PET-MAD-S 1.6 (machine-learned potential) predicts that Cs2AuBr (Fm-3m) has a longitudinal wave speed cL in a polycrystal of 2.097 km s⁻¹, a transverse wave speed cT in a polycrystalline solid of 1.210 km s⁻¹ and a Debye temperature derived from elastic moduli of 117.0 K.

GW (G₀W₀@r2SCAN) gives ScYO3 (R-3) (on the lattice of ScInO3) a theoretical band gap of 6.57 eV. As measured, ScYO3 (phase not stated) has a band gap of 5.8 eV (film, co-sputtered on Ge).